DFT results

## bare AlN(10-10), ordered monolayer of the carboxylic acid C13H26O2 (R-COOH → RCOO* + H*, R = dodecyl, H* on a surface anion), 4.32 molecules per nm², 2 per cell
rev-vdW-DF2 results
number of gauche defects in the chains: 0 per cell
average number of bonds formed with the substrate: 1.5 per molecule
bond length ⟨r(O_mol–Al_surf)⟩: 1.84 Å

## adsorbate-free β-phase Ga₂O₃(010), ordered monolayer of the sulfonic acid C8H18O3S (R-SO3H → RSO3* + H*, R = octyl, H* on a surface anion), 2.91 molecules per nm², 2 per cell
rev-vdW-DF2 results
number of gauche defects in the chains: 0 per cell
average number of bonds formed with the substrate: 1.5 per molecule
bond length ⟨r(O_mol–Ga_surf)⟩: 1.92 Å

## pristine (101̄0) face of GaN, ordered monolayer of the alcohol C10H5F17O (R-OH → RO* + H*, R = 1H,1H,2H,2H-perfluorodecyl, H* on a surface anion), 3.04 molecules per nm², 1 per cell
rev-vdW-DF2 results
number of gauche defects in the chains: 0 per cell
average number of bonds formed with the substrate: 1 per molecule
bond distance between the adsorbate O and the surface Ga: 1.84 Å